DFT results

[r²SCAN] Li₂Ni₁₉Si₆O₃₂ [R3m]: E_form = -1.78 eV per atom
[r²SCAN+U+rVV10] MnTi₃Cl₈ [P3̄m1]: E_form = -1.82 eV per atom
[r²SCAN+rVV10] Cu2TiSe3 [Pmmn]: E_form = -0.73 eV per atom
[r²SCAN+rVV10] ZrNb₂ [P3̄m1]: E_form = 0.07 eV per atom